First-principles data

Crystal; Case; Theory; Remark; Energy of the segregated solute minus that of the solute on a substitutional site in bulk Cu [eV]
Sb at the Σ5 symmetric tilt grain boundary on the (210) plane with [001] tilt axis in fcc Cu; X_Cu substitutional at the GB, distance to GB plane 1.7 Å, one X atom per 0.86 nm²; DFT-r2SCAN; this method missed its lab check; -0.55